DFT results

Formula	System	Functional	La 5d AO contribution to the excess-electron MO (optimized anion) [%]	La 6s AO contribution to the excess-electron MO (optimized anion) [%]	Proportion of the added electron's orbital lying outside the occupied shells of the free atoms at the optimized anion geometry [%]	RMS radius of the excess-electron orbital in the relaxed anion [angstrom]
gaseous LaF	name: lanthanum monofluoride	ωB97M-V//ωB97X-D3(BJ)	86	7	7	2.0